Computed values

crystal	symmetry	case	functional	outward displacement of the outermost S atoms relative to the slab centre [angstrom]
In2SeS2	I41md	(100) surface, ending in half a plane of S over In	r2SCAN+rVV10	-0.54